Computed values

α-quartz silica (space group No. 154), Sn atom occupying a Si lattice site complexed with a F atom occupying an O lattice site, C1 geometry, q = +1 | RPBE at r²SCAN's lattice | F–Si bond length at the defect: 1.610 Å
4H-silicon carbide (space group No. 186), F atom occupying a C lattice site, 4H host, defect with charge +3 and Cs point-group symmetry | HSE06 at r²SCAN's lattice | length of the shortest F–Si bond at the defect center: 1.886 Å